Calculated properties

Crystal, Symmetry, Functional, d_avg (Ti site to first-shell neighbours) [Å]
TiSTe, C2/m, r2SCAN+rVV10, 2.423